Stillinger-Weber (force field) gives ZnCdSe₂ (No. 160) (-2% (0001) biaxial strain) a strain energy per atom of 8.331 meV/atom and an average in-plane stress (σxx + σyy)/2 (tensile > 0) of -2.663 GPa.

PBEsol predicts that Sr₂OPo (No. 129) (sheared by +3% between the [001] and [110] axes) has a strain energy per atom of 1.124 meV/atom and a τ of 0.444 GPa.

r²SCAN+rVV10 predicts that SnPbSeTe (No. 38) (+2% (010) biaxial strain) has a strain energy per atom of 3.978 meV/atom and an average in-plane stress (σxx + σyy)/2 (tensile > 0) of 1.058 GPa.

PBEsol gives AgLi₂NaI₄ (No. 121) ([110] axis strained uniaxially by -4.5%) a strain energy per atom of 2.091 meV/atom and a uniaxial tensile stress (negative in compression) of -0.438 GPa.

PET-OMat-S+D3(BJ) (machine-learned potential) predicts that zinc-blende GaSb (F-43m) (+1.5% biaxial strain in the (110) plane) has a strain energy per atom of 4.396 meV/atom and an average in-plane stress (σxx + σyy)/2 (tensile > 0) of 1.580 GPa.

r2SCAN gives magnesium metasilicate post-perovskite (No. 63) ([010] axis strained uniaxially by -2%) a strain energy per atom of 4.549 meV/atom and a uniaxial tensile stress (negative in compression) of -8.513 GPa.

PBEsol gives orthorhombic perovskite potassium niobate (+2.4% (001) biaxial strain) a strain energy per atom of 14.87 meV/atom and an average in-plane stress (σxx + σyy)/2 (tensile > 0) of 7.424 GPa.

SCAN+rVV10 gives barium cyanamide (No. 166) (-1% (0001) biaxial strain) a strain energy per atom of 1.127 meV/atom and an average in-plane stress (σxx + σyy)/2 (tensile > 0) of -0.721 GPa.

rigid-ion Morse (force field) predicts that thortveitite-type scandium pyrogermanate (No. 12) (+1.5% (100) biaxial strain) has a strain energy per atom of 4.557 meV/atom and an average in-plane stress (σxx + σyy)/2 (tensile > 0) of 3.825 GPa.

r2SCAN gives Al₂In₃As₅ (No. 160) (uniaxial strain ∥ [0001]: +4.5%, transverse dimensions constant) a strain energy per atom of 19.77 meV/atom and a uniaxial tensile stress (negative in compression) of 5.203 GPa.

MACE-MPA-0+D3(BJ) (machine-learned potential) predicts that Hg₂Cd₃Se₅ (No. 119) (uniaxial strain ∥ [100]: +2%, transverse dimensions constant) has a strain energy per atom of 2.271 meV/atom and a uniaxial tensile stress (negative in compression) of 1.231 GPa.

r2SCAN predicts that Al₃InN₄ (No. 6) (+1% (010) biaxial strain) has a strain energy per atom of 2.737 meV/atom and an average in-plane stress (σxx + σyy)/2 (tensile > 0) of 3.885 GPa.

r²SCAN+D3(BJ) gives CsBrF₂ (No. 166) (biaxially strained by +1.5% in the (0001) plane, cell otherwise fixed) a strain energy per atom of 0.597 meV/atom and an average in-plane stress (σxx + σyy)/2 (tensile > 0) of 0.600 GPa.

GFN1-xTB (tight binding) gives 4H-SiC (P63mc) (-0.5% biaxial strain in the (11-20) plane) a strain energy per atom of 0.811 meV/atom and an average in-plane stress (σxx + σyy)/2 (tensile > 0) of -2.307 GPa.

PBEsol gives AlBAs₂ (No. 160) (-2% (0001) biaxial strain) a strain energy per atom of 9.435 meV/atom and an average in-plane stress (σxx + σyy)/2 (tensile > 0) of -4.132 GPa.

PET-MAD-S 1.6+D3(BJ) (machine-learned potential) gives PdNa₂C₂ (No. 164) ([0001] axis strained uniaxially by -2.4%) a strain energy per atom of 12.38 meV/atom and a uniaxial tensile stress (negative in compression) of -9.860 GPa.